First-principles data

- Mg-Sc-Zr compound MgScZr2, (110) slab, about 9 Å thick, with lithium in place of the outermost magnesium: vdW-DF2 D(E) averaged from about 0.2 eV below to about 0.2 eV above E_F 1.428 states/eV per atom
- Ta-W-Mo compound Ta5WMo4 (space group P4/mmm), (110) face, thickness t = 9.0 Å: DFT-r2SCAN (remark: doubtful) D(E) averaged from about 0.2 eV below to about 0.2 eV above E_F 0.703 states/eV per atom
- Zr-Co-Al compound Zr2Co2Al (space group Immm), (100) face, thickness t = 4.0 Å: DFT (LDA) (remark: doubtful) D(E) averaged from about 0.2 eV below to about 0.2 eV above E_F 0.744 states/eV per atom
- Fr2WOCl5 (space group I4mm), (100) surface, 7.1 Å film: DFT-r2SCAN D(E) averaged from about 0.2 eV below to about 0.2 eV above E_F 0.562 states/eV per atom
- CrSi (chromium silicide) (space group P4/nmm), (110) face, thickness t = 10.6 Å: DFT-r2SCAN D(E) averaged from about 0.2 eV below to about 0.2 eV above E_F 0.548 states/eV per atom
- W-Ir compound WIr3, (100) slab, t_film ≈ 9 Å, surface ∥ parent {0001}_hex, Ni replacing the outermost Ir: DFT-r2SCAN D(E) averaged from about 0.2 eV below to about 0.2 eV above E_F 0.854 states/eV per atom
- Pd4Te (palladium telluride) (space group Fdd2), (010) face, thickness t = 13.2 Å: DFT-PBEsol D(E) averaged from about 0.2 eV below to about 0.2 eV above E_F 0.680 states/eV per atom
- Y-Pd-Au compound YPd2Au8, (100) slab, approximately 7 Å thick, indexed in the ordered unit cell, with Li on the outermost Au sites: DFT-PBEsol (remark: doubtful) D(E) averaged from about 0.2 eV below to about 0.2 eV above E_F 0.414 states/eV per atom
- V-Pt compound V2Pt (space group I4/mmm), (001) face, thickness t = 11.8 Å: GAM D(E) averaged from about 0.2 eV below to about 0.2 eV above E_F 1.465 states/eV per atom
- Ir-Bi compound IrBi2 (space group C2/m): DFT-PBEsol D(E) averaged from about 0.2 eV below to about 0.2 eV above E_F 0.505 states/eV per atom, G_H 16.77 GPa, Hill Young's modulus E_H 45.43 GPa, Voigt-Reuss-Hill Poisson ratio ν_VRH 0.354, longitudinal wave speed c_L in a polycrystal 2.355 km s⁻¹, isotropic aggregate V_S 1.119 km s⁻¹
- Au-Ag-In compound Au3Ag4In2 (space group C2/m), (100) face, thickness t = 8.8 Å: DFT (LDA) (remark: doubtful) D(E) averaged from about 0.2 eV below to about 0.2 eV above E_F 0.348 states/eV per atom
- Ti-Ta-Nb compound Ti2TaNb8, (001) slab, around 12 Å in thickness, indices relative to the ordered structure's axes: DFT-r2SCAN D(E) averaged from about 0.2 eV below to about 0.2 eV above E_F 1.402 states/eV per atom